DFT results

NaCl-type holmium antimonide(110) surface, 4.3 Å slab
functional: LDA
remark: doubtful: it includes the strain energy of another functional's geometry
γ_surf: 1.1 J/m^2

Mn2Ga2Sn, (0001) film, about 15 Å thick (on the ordered crystal's own axes)
functional: vdW-DF2
workfunction: 4.8 eV